Computed values

V2H (space group I41/amd); DFT (r2SCAN); nearest neighbours (V–H) 1.78 Å
K2HgGeBr6 (space group R3); r2SCAN+rVV10; nearest neighbours (Ge–Br) 2.73 Å; nearest neighbours (Hg–Br) 2.77 Å; nearest neighbours (K–Br) 3.26 Å